First-principles data

nickel monoaluminide [#221], chromium diffusion via vacancies, substituting for Ni, as a complex with a vacant Ni site; r2SCAN meta-GGA (remark: not checked against measurements; an upper bound; activation energies built on it missed their lab check); 3D migration barrier 2.89 eV; highest saddle-point energy for solute jumps, relative to the most stable solute–vacancy pair 2.28 eV
ruthenium monoaluminide [#221], niobium diffusion via vacancies, substituting for Al, as a complex with a vacant Al site; r2SCAN meta-GGA (remark: not checked against measurements; activation energies built on it missed their lab check); 3D migration barrier 3.91 eV; highest saddle-point energy for solute jumps, relative to the most stable solute–vacancy pair 3.91 eV
diffusion of the pair of substitutional Mn and a vacancy on Si sites along the coincidence interface of tetragonal MoSi2(110) with Ti-terminated TiN(111), 4:9 heterointerface supercell, azimuthal angle 0.1°, misfit strain of 0.9% and 0.6% accommodated in TiN; RPBE (remark: the same calculation in r2SCAN missed its lab check; an idealized interface); energy barrier to migration along [-111] 1.79 eV; migration barrier in the plane, perpendicular to [-111] 1.79 eV; lowest activation energy for migration along the boundary minus that in the bulk 1.12 eV; migration barrier in the easiest direction minus the bulk's, plus the segregation energy -0.17 eV
niobium(III) nitride [#187], gold diffusion via vacancies, substituting for N, as a complex with a vacant N site; r2SCAN meta-GGA (remark: not checked against measurements; activation energies built on it missed their lab check); migration energy in the (001) plane 3.60 eV; upper limit on the migration energy for diffusion in all three dimensions 4.29 eV; highest saddle-point energy for solute jumps, relative to the most stable solute–vacancy pair 1.34 eV
hafnium metal [#194], bismuth diffusion via vacancies, substituting for Hf, as a complex with a vacant Hf site; r2SCAN meta-GGA (remark: not checked against measurements); migration energy in the (001) plane 0.99 eV; upper limit on the migration energy for diffusion in all three dimensions 1.16 eV; highest saddle-point energy for solute jumps, relative to the most stable solute–vacancy pair 0.99 eV; solute–vacancy binding enthalpy at 0 K (positive when the pair is bound) 0.40 eV
diffusion of the pair of substitutional Al and a vacancy on Hf sites in bulk monoclinic HfO2, charge -5; HSE06 hybrid DFT (remark: the same calculation in r2SCAN missed its lab check; no finite-size charge correction); energy barrier for migration 3.28 eV
molybdenum hemicarbide [#60], lithium diffusion via vacancies, on the Mo site, paired with a V_Mo, axes a < c < b; RPBE on r2SCAN geometries (remark: not checked against measurements; activation energies built on it missed their lab check); activation energy for migration in the [100] direction 2.85 eV; in-plane (010) migration barrier, upper bound 2.97 eV; upper limit on the migration energy for diffusion in all three dimensions 2.97 eV; highest saddle-point energy for solute jumps, relative to the most stable solute–vacancy pair 1.30 eV
diffusion of the interstitial H in bulk C11b MoSi2; DFT (PBEsol) (remark: not checked against measurements); energy barrier for migration 0.42 eV
diffusion of the pair of substitutional Cl and a vacancy on Si sites in bulk fluorite CoSi2; RPBE (remark: not checked against measurements); energy barrier for migration 1.61 eV
trinickel silicide [#221], iron diffusion via vacancies, substituting for Ni, as a complex with a vacant Ni site; RPBE on r2SCAN geometries (remark: not checked against measurements; an upper bound; activation energies built on it missed their lab check); 3D migration barrier 0.91 eV; highest saddle-point energy for solute jumps, relative to the most stable solute–vacancy pair 0.64 eV
nickel monosilicide [#62], beryllium diffusion via vacancies, Si sublattice, paired with V_Si, lattice parameters b < a < c; r2SCAN meta-GGA (remark: not checked against measurements; activation energies built on it missed their lab check); activation energy for migration in the [010] direction 0.90 eV; upper limit on the migration energy for diffusion in all three dimensions 1.48 eV; highest saddle-point energy for solute jumps, relative to the most stable solute–vacancy pair 0.90 eV
gold [#225], rhenium–vacancy pair moving on the gold sublattice, path: the lowest for long-range travel; RPBE; diffusion energy barrier 1.28 eV
Mo3Si [Pm-3n], Ca migration by the vacancy mechanism, on Mo's site, paired with a vacancy of Mo; optB86b-vdW on r2SCAN geometries (remark: not checked against measurements; activation energies built on it missed their lab check); activation energy for migration in the [010] direction 4.01 eV; upper limit on the migration energy for diffusion in all three dimensions 4.16 eV; highest saddle-point energy for solute jumps, relative to the most stable solute–vacancy pair 4.01 eV